{"formula": "monoclinic Cu2In2SSe4Zn", "sg": "Cm", "xc": "DFT (r2SCAN)", "mixing energy relative to Cu2ZnIn2Se5 and Cu2ZnIn2S5 in the Cm structure [meV per atom]": 2.631}